crystal, symmetry, system, theory, remark, result
zinc-blende InP, F-43m, "Mg on In's site next to P on In's site, charge +1, Cs symmetry, local vibrational mode: the 6th highest of 12 found about its light atoms, mostly of atoms other than the defect's P and Mg, in a phonon gap", r²SCAN, further local modes may be missing, "share of the mode's kinetic energy (on a P 2.50 Å from the defect's Mg, the higher in share of 2 such) 0.03; share of the mode's kinetic energy (on a P 2.50 Å from the defect's Mg, the lower in share of 2 such) 0.03"
I-precovered Mo(110) (5.3 I per nm²) with adsorbed CH2CH2I, -, 1.12 nm² surface supercell, optB88-vdW//rev-vdW-DF2, "the same calculation in rev-vdW-DF2 missed its lab check on clean surfaces; the layer rearranges into a higher form than its reference, and a lower one may exist", "formation energy (against CH4(g), HI(g) and H2(g)) 1.46 eV"
interstitial Co atom in organosilicate glass (SiCOH) with one methyl per three Si atoms, -, "q = -1 e, Fermi level in mid-gap, arithmetic mean over the global-minimum sites of the cells", r2SCAN+rVV10 on r2SCAN geometries, not checked against measurements; the glass is a bond-switching model, solution energy (against bulk Co) 5.23 eV; solution energy (against a free Co atom) 0.34 eV
Zr2Al2O7 glass, -, "one H2 molecule, site of lowest insertion energy in one supercell, nearest atom of the unperturbed glass 1.21 Å from its center, tightest contact H–Al 2.09 Å, thermal motion neglected", r2SCAN+rVV10, "a learned potential made the glass; bonds of the glass change; for the intact gas, which may also react with the glass", harmonic wavenumber of the guest with the glass held still (highest mode) 4200 cm-1; harmonic wavenumber of the guest with the glass held still (2nd highest mode) 960 cm-1; harmonic wavenumber of the guest with the glass held still (3rd highest mode) 700 cm-1; harmonic wavenumber of the guest with the glass held still (4th highest mode) 650 cm-1; harmonic wavenumber of the guest with the glass held still (5th highest mode) 480 cm-1; harmonic wavenumber of the guest with the glass held still (6th highest mode) 360 cm-1
dissociation step Al(CH3)2Cl(ad) → Al(CH3)Cl(ad) + CH3(ad) on Al/Sc-terminated Al3Sc(111) precovered with 10.3 × 10¹⁴ Sc atoms/cm², -, 1.16 nm² surface supercell, harmonic transition-state theory on r2SCAN+rVV10//rev-vdW-DF2, "the same calculation in rev-vdW-DF2 missed its lab check on clean surfaces' barriers; the barrier may be too high, as the path starts above the reactants' lowest state; may include the slab's own magnetism; may be too fast, as any rise to the separated fragments isn't counted", log10 of the reaction probability per collision from the gas (300 °C) 0.0
bare Ge(100) p(2×2) surface with tilted dimers, -, "C atom (in CH3; bonded to 3 H, and to Ge of the surface) of the adsorbed product of the step InMe3 → InMe2* + Me*, adsorption density 0.78 nm⁻²", PBEsol ΔSCF on r2SCAN+rVV10 geometries, not checked against measurements; the product may have lower forms, core-level C 1s binding-energy shift (relative to C bonded to 3 H and In in gaseous InMe3) -0.87 eV
hexagonal GaN, -, "pair made of gallium-site magnesium and nitrogen-site phosphorus (MgGa–PN), charge 0, spin 1/2, about C3v symmetry, nucleus: Mg with 3 N at 1.99 Å and 1 P at 2.49 Å, part of the defect, 2.49 Å from the atom with the most spin", HSE06, -, quadrupole coupling eQVzz/h of ²⁵Mg 23.2 MHz; field-gradient asymmetry η 0.00; net spin on the atom (in its Voronoi cell) 0.055 electrons; net s spin on the atom (in its PAW sphere) -0.003 electrons; net p spin on the atom (in its PAW sphere) 0.006 electrons; net d spin on the atom (in its PAW sphere) 0.007 electrons
amorphous Ga-Zn mixed oxide with a molar Ga-to-Zn ratio of 1:1, -, "Zn atom (bonded to 4 O; 3.62 Å from the defect) at an O vacancy (charge 0; the missing O was bonded to 2 Ga and 2 Zn; nearest metals Ga at 1.2 Å, Ga at 1.6 Å, Zn at 2.4 Å, Zn at 2.4 Å and Zn at 3.4 Å)", r²SCAN, "such values missed their lab check; a learned potential made the glass; the sign means little, as η is near 1", quadrupole coupling C_Q of ⁶⁷Zn 12.3 MHz; field-gradient asymmetry η 0.95
gaseous GaH(NMe2), -, name: (dimethylamido)hydridogallium, binary-encounter-Bethe (BEB) theory on G0W0 levels//ωB97X-D3(BJ), not checked against measurements, total electron-impact ionization cross section at 50 eV 11.9 Å²; total electron-impact ionization cross section at 70 eV 12.5 Å²; total electron-impact ionization cross section at 100 eV 12.1 Å²; total electron-impact ionization cross section at 200 eV 9.73 Å²; total electron-impact ionization cross section at 500 eV 5.91 Å²; total electron-impact ionization cross section at 1000 eV 3.68 Å²
gaseous GeHF, -, name: fluorogermylene, binary-encounter-Bethe (BEB) theory on G0W0 levels//ωB97X-D3(BJ), not checked against measurements, "electron-impact ionization rate coefficient (Maxwellian electrons, kT = 2 eV) 1.6e-16 m³/s; electron-impact ionization rate coefficient (Maxwellian electrons, kT = 3 eV) 1.2e-15 m³/s; electron-impact ionization rate coefficient (Maxwellian electrons, kT = 5 eV) 7.3e-15 m³/s; electron-impact ionization rate coefficient (Maxwellian electrons, kT = 10 eV) 3.6e-14 m³/s"
IrSi, "Pnma, no. 62", "free-standing (100) slab, 1.94 nm thick,, 21 atomic layers thick, terminated on each side by Si 1.00 Å above the next Ir plane before relaxation, current in the [001] direction at 300 K", PBEsol on rescaled r2SCAN geometries, not checked against measurements, ballistic conductance per width (Fermi level shifted by -0.2 eV) 11.4 G₀/nm; ballistic conductance per width (Fermi level shifted by -0.1 eV) 10.5 G₀/nm; ballistic conductance per width (Fermi level shifted by +0.1 eV) 10.5 G₀/nm; ballistic conductance per width (Fermi level shifted by +0.2 eV) 10.3 G₀/nm
monoclinic ZrO2, "P21/c, no. 14", "pair made of oxygen-site nitrogen and zirconium-site niobium (NO–NbZr), most stable configuration of each charge state", DD-r2SCAN, not checked against measurements, lowest principal value of the elastic dipole (positive if it expands the crystal) (charge 0) -6.3 eV; middle principal value of the elastic dipole (positive if it expands the crystal) (charge 0) -3.5 eV; highest principal value of the elastic dipole (positive if it expands the crystal) (charge 0) -1.9 eV
ZnInGaO4, R3m, "Pt on Ga's site, ordered model, neutral, 1 unpaired electron, 1e20 defects/cm³", r2SCAN + T-matrix and Boltzmann transport, "this method missed its lab check; leaves out scattering by the defect's spin or reorientation; the real, disordered material conducts heat much less well", mean phonon-defect scattering rate (0.5 THz) 0.095 ns⁻¹; mean phonon-defect scattering rate (1 THz) 2.6 ns⁻¹; mean phonon-defect scattering rate (1.5 THz) 78 ns⁻¹; mean phonon-defect scattering rate (2 THz) 100 ns⁻¹; mean phonon-defect scattering rate (3 THz) 57 ns⁻¹; mean phonon-defect scattering rate (4 THz) 72 ns⁻¹
c-BN, -, "pair made of boron-site carbon and boron-site silicon (CB–SiB), charge +1, spin 1/2, about Cs symmetry, nucleus: B with 4 N at 1.54 to 1.60 Å, 2.59 Å from the atom with the most spin, mean of 2 alike", HSE06, this charge is never the stable one, quadrupole coupling eQVzz/h of ¹¹B -0.58 MHz; field-gradient asymmetry η 0.77; net spin on the atom (in its Voronoi cell) 0.009 electrons; net s spin on the atom (in its PAW sphere) 0.001 electrons; net p spin on the atom (in its PAW sphere) 0.005 electrons
C, "Fd-3m, no. 227", "substitutional gallium dopant (GaC), charge 0, spin 1/2, about C3v symmetry, nucleus: C with 3 C at 1.49 to 1.50 Å and 1 Ga at 1.86 Å, with the most spin", HSE06, -, isotropic ¹³C hyperfine coupling a 47.2 MHz; axial ¹³C hyperfine coupling b (A∥ = a + 2b) 42.7 MHz; net spin on the atom (in its Voronoi cell) 0.345 electrons; net s spin on the atom (in its PAW sphere) 0.014 electrons; net p spin on the atom (in its PAW sphere) 0.230 electrons
α-cristobalite SiO2(101) with 4.9 single silanols per nm², -, "etch step (*NH)SiF2(CH3) + HF(g) + NH3(g) → *NH2 + NH3(g) + SiF3(CH3)(g) (HF breaking the last Si-N back bond, with NH3 as the proton's relay), 1.63 nm² cell", HSE06-D3(BJ)//r2SCAN+rVV10 with a CCSD(T) cluster correction, not checked against measurements; a proton is already shared or passed in the adsorbed state, co-adsorption energy of both molecules before reaction (negative if bound) -1.50 eV
clean rutile GeO2(110) slab, -, "ordered monolayer of the sulfonic acid C18H38O3S (R-SO3H → RSO3* + H*, R = octadecyl, H* on a surface anion), coverage 3.74 molecules nm⁻², 2 per surface cell", rev-vdW-DF2, this kind of calculation missed its lab check; sensitive to the slab's thickness; such tilts were far too large, mean tilt of the tails from the surface normal 48.5 degrees
surface reaction Si2Cl6* → SiCl2SiCl3* + Cl* over Si-terminated CoSi2(111) with a preadsorbed cyclopentadienyl density of 3.4 per nm², -, 1.49 nm² surface supercell, harmonic transition-state theory on rev-vdW-DF2, "this method missed its lab check on clean surfaces' barriers; the surface itself rearranges; the search may have missed a lower arrangement of the layer; the barrier may be too low, as DFT didn't follow the whole path; may be too fast, as any rise to the separated fragments isn't counted", "log10 of the forward rate constant in s⁻¹ (200 °C) 0.0; log10 of the forward rate constant in s⁻¹ (300 °C) 2.3; log10 of the forward rate constant in s⁻¹ (400 °C) 3.9; log10 of the reaction probability per collision from the gas (300 °C, if the layer doesn't block it) -10.4"
monoclinic HfO2, -, "pair made of hafnium-site yttrium and a hydrogen interstitial defect (Y(Hf)–H(i)), spin state with total moment 1 μB for defect charge +1 and 0 μB for defect charge 0", HISS, such values missed their lab check, "effective phonon energy (charge +1, along the +1/0 configuration coordinate) 26 meV; relaxation energy (charge 0, from the geometry of charge +1) 1.49 eV; Huang Rhys factor (charge 0, from the geometry of charge +1) 46; effective phonon energy (charge 0, along the +1/0 configuration coordinate) 28 meV; emission width at 0 K (electron capture at charge +1) 0.55 eV"
"La2O3 (0001) (hexagonal, hydroxylated, 10.0 OH/nm²)", -, "reaction O-Hf(NMe2)3* + H2O → O-Hf(NMe2)2(OH)* + HNMe2 (co-reactant's ligand exchange; following O-H* + Hf(NMe2)4 → O-Hf(NMe2)3* + HNMe2; the grafted Hf is bonded to one O and two OH of the surface), surface cell area 1.20 nm²", rev-vdW-DF2//r2SCAN+rVV10, r2SCAN+rVV10 missed its lab check on barriers; a higher saddle may lie on the way; the saddle covers only a later part of the step; the saddle covers only part of the step, reverse barrier (from the adsorbed products) -0.01 eV
Pt2Si, "I4/mmm, no. 139", "freestanding [001]-oriented nanowire, 0.63 nm in diameter,, wire stoichiometry Pt8Si4, 12 atoms in the 1D unit cell, temperature 300 K, axial current flow", r²SCAN, not checked against measurements, ballistic conductance 2.49 G₀; ballistic conductance per cross-sectional area 0.620 ×10¹⁵ S/m²; ratio to the bulk's ballistic conductance per area 0.624; ratio to the bulk's conductivity (at the same constant relaxation time) 0.223
amorphous Ga-Zn oxide (Ga:Zn = 5:1), -, "O atom (bonded to 3 Ga; 3.55 Å from the defect) at interstitial H (charge -1; as H on metal; nearest metals Ga at 1.7 Å, Ga at 1.8 Å, Ga at 2.8 Å, Ga at 3.0 Å and Ga at 3.6 Å)", r²SCAN, such values missed their lab check; a learned potential made the glass; usually not the lowest form at this charge; includes a lasting rearrangement of the glass, quadrupole coupling C_Q of ¹⁷O 3.56 MHz; field-gradient asymmetry η 0.18
"hydroxylated (001) surface of anatase TiO2, bearing 4.7 terminal OH groups per square nanometre", -, "reaction O-H* + O-TiBr3* → (O)2TiBr2* + HBr (later ligand exchange; following O-H* + TiBr4 → O-TiBr3* + HBr; the grafted Ti is bonded to one O and one OH of the surface), surface cell area 1.28 nm²", r2SCAN+rVV10, -, zero-point correction to the activation barrier -0.10 eV; zero-point correction to the reaction energy (to the separated products) -0.15 eV
CHCCHCHCHC* dissociation to CHCHCHC* and CHC* on the mixed Ni/Si termination of NiSi(010) (b < a < c setting), -, -, rev-vdW-DF2, this method missed its lab check; the surface itself rearranges; a much lower path may exist, activation barrier from the adsorbed reactant 2.12 eV